MACE-MPA-0 (machine-learned potential) run on PtNi3 [C2/m], (010) surface, 6.5 Å film finished: γ_surf = 2.28 J/m²
HSE06 run on BaMgAg(100) slab [I4/mmm], 4.7 Å thick (remark: doubtful: it includes the strain energy of another functional's geometry) finished: γ_surf = 0.48 J/m²
SevenNet-0 (machine-learned potential) run on IrPd₈(001) slab [I4/mmm], 3.9 Å thick finished: γ_surf = 1.39 J/m²
PBEsol run on CaPtGeSi2 [I4mm], (100) surface, 12.8 Å film finished: γ_surf = 0.99 J/m²
PET-OMAD-S (machine-learned potential) run on Hf₅N₄(100) slab [I4/m], 10.6 Å thick finished: γ_surf = 2.10 J/m²
HSE06 run on BaCrO4 [I41/amd], (100) surface, 11.7 Å film finished: γ_surf = 0.22 J/m²
r2SCAN run on Ti₂NiP(001) slab [P2₁/m], 12.9 Å thick finished: γ_surf = 2.46 J/m²
PET-MAD-S 1.6 (machine-learned potential) run on FrAsSe₃(100) slab [P2₁], 4.9 Å thick finished: γ_surf = 0.35 J/m²
MS-PBEl run on HfPdZn₄(101) slab [P4/mmm], 11.5 Å thick (remark: doubtful: it includes the strain energy of another functional's geometry) finished: γ_surf = 1.54 J/m²
r2SCAN+SOC run on AgCu₂AuSn₂(010) slab [Cmcm], 6.3 Å thick (remark: doubtful: it includes the strain energy of another functional's geometry) finished: γ_surf = 0.58 J/m²
BEEF-vdW run on RuCoNi2 [P-6m2], (11-20) surface, 6.4 Å film (remark: doubtful: it includes the strain energy of another functional's geometry) finished: γ_surf = 2.40 J/m²
PET-OMAD-S (machine-learned potential) run on InAl₃BAs₅(112̄0) slab [R3m], 3.9 Å thick finished: γ_surf = 0.49 J/m²
r2SCAN+rVV10 run on ordered Mg₀.₅Cd₀.₅S₀.₅Se₀.₅(100) slab [Pmn2₁], 6.2 Å thick (remark: doubtful: it includes the strain energy of another functional's geometry) finished: γ_surf = 0.58 J/m²
GAM run on ScZrNi2 [Fm-3m], (110) surface, 6.7 Å film finished: γ_surf = 1.69 J/m²
SevenNet-l3i5 (machine-learned potential) run on Pt₂Ni₅(001) slab [C2/m], 5.7 Å thick finished: γ_surf = 2.54 J/m²
LDA run on Ag₃Te₂(101) slab [P4̄2₁m], 8.3 Å thick (remark: doubtful: it includes the strain energy of another functional's geometry) finished: γ_surf = 0.41 J/m²